Calculated properties

N_O with added H near the a-Al2O3/a-InGa3Zn2O8 interface, 2.5 Å deep in a-InGa3Zn2O8, measured from interface 1 / TASK (remark: one site in one model; one charge is only metastable; the glass itself may hold the carrier; the passivant doesn't stay bonded at the defect; includes a wider rearrangement of the stack; the same calculation in HSE06 missed its lab check) / +1/0 CTL referenced to the VBM of amorphous InGa3Zn2O8: -0.30 eV